DFT results

α-cristobalite SiO2(101) with 4.9 single silanols per nm², etch step (*O)3SiF + H2O(g) + H2O(g) → (*O)2SiF(OH) + *OH + H2O(g) (H2O breaking the Si-O back bond, with a second H2O as the proton's relay), 1.63 nm² cell by rev-vdW-DF2//r²SCAN+rVV10 (remark: not checked against measurements; a better way to the gas may need less) => desorption energy of the gas-phase product 0.41 eV
Si(100)-(2×1), with one Cl on each dimer atom, etch step (*Ge)SiCl3 + *Ge-Cl → *Ge-*Ge + SiCl4(g) (SiCl4 leaving, with a neighbour's Cl; once the site has reacted with 2 Cl2; Ge in place of three of the site's Si neighbours), 1.18 nm² cell by HSE06-D3(BJ)//r²SCAN+rVV10 (remark: r2SCAN+rVV10 missed its lab check on desorption; a better way to the gas may need less; includes the strain of a crowded layer; other bonds change too) => desorption energy (E_des) of the gas-phase product 0.36 eV